| Crystal | Space group | System | Method | Theoretical bandgap [eV] |
|---|---|---|---|---|
| WRh3 | Pm-3m | (311) surface, 10.4 Å film | HSE06 hybrid DFT | 0.00 |
| Fe4Zn3(001) surface | I4/mmm, No. 139 | d_slab = 10.0 Å | DFT (PBEsol) | 0.00 |
| MgCuSb(10-10) surface | P63mc, No. 186 | d_slab = 11.2 Å | HSE06 hybrid DFT | 0.00 |
| Hf4V3Fe3W2 | R-3m, No. 166 | - | DFT (PBEsol) | 0.00 |